DFT results

ScSbSe2Te (R3m) | PET-OMAD-S+D3(BJ) (machine-learned potential) | lowest optical-branch frequency at the BZ center (negative for an imaginary mode) 55.68 cm⁻¹
Co3PdNi2 (P3m1) | MACE-MPA-0 (machine-learned potential) | lowest optical-branch frequency at the BZ center (negative for an imaginary mode) 72.96 cm⁻¹
TiS2 (P-3m1) | LDA | B_0 52 GPa; vs measured: bulk modulus = 45.9 GPa
ordered Al1.5Ga0.5O3 (R3), external pressure of 8 GPa | PBEsol | ε_s 10.5
SrCaTi2O6 (Imm2) | PBEsol | calculated energy gap 2.16 eV
PtNi3AuZn3 (P-4m2), (100) in-plane biaxial strain of +1.6%, no out-of-plane cell relaxation | PBE | elastic strain energy 6.635 meV per atom | mean in-plane stress (negative in compression) 4.934 GPa
tetragonal SrC2, +3% [110] uniaxial strain | PBE | cell length a 4.169 Å | lattice constant c 6.792 Å | mass per unit volume 3.144 g/cm³ | nearest-neighbor distance averaged over all atoms 1.763 Å | min. C–1NN distance 1.262 Å | longest center-to-vertex distance in the C coordination polyhedron 1.262 Å; vs measured: unstrained SrC2 (CaC2 type, I4/mmm): a = 4.12, c = 6.72 Å; unstrained SrC2 (I4/mmm): density = 3.26 g/cm³ (X-ray density)
CuBr, sheet | LDA | electron effective mass 0.38 m_e
HfS2, sheet, +3% in-plane biaxial strain | PBEsol (remark: without LO-TO splitting) | maximum zone-center phonon frequency (no LO-TO splitting) 313 cm⁻¹
spinel ZnIn2S4 | PBEsol | formation enthalpy -0.67 eV atom⁻¹
MgSnN2 (P3m1) | LDA (remark: doubtful) | modulus of rigidity (Hill average) 65.80 GPa | modulus of elasticity (Hill average) 168.2 GPa | elastic stiffness c11 232.5 GPa | elastic stiffness c12 94.13 GPa | elastic stiffness c13 66.77 GPa | elastic stiffness c33 220.9 GPa
HfTi3AlN3 (P-3m1), -0.5% [0001] uniaxial strain | LDA | elastic strain energy 0.378 meV per atom | σ (uniaxial, tension positive) -1.697 GPa
ordered Sn0.25Si0.75C (P-43m), -1% [111] uniaxial strain | LDA | average volume per atom 11.1 A^3/atom
ZrNb3Mo2N6 (P3m1), +2.4% biaxial strain parallel to (0001) | r2SCAN | electronic DOS in a window of about ±0.4 eV centered on the Fermi energy 0.411 states/eV per atom
InAlO3 (C2/m) | PBEsol | formation enthalpy -2.36 eV atom⁻¹
NiAg3In8 (C2), -1% [001] uniaxial strain | PBEsol | cell length a 8.749 Å | length of lattice vector b 6.775 Å | lattice constant c 8.584 Å | mass per unit volume 8.683 g/cm³ | nearest-neighbor distance averaged over all atoms 2.778 Å | min. In–1NN distance 2.720 Å